r2SCAN+D4 predicts that a two-dimensional (2D) nanosheet of Al₂SeS (R3m, No. 160) (number of layers: 4) has an ionization potential of 5.85 eV.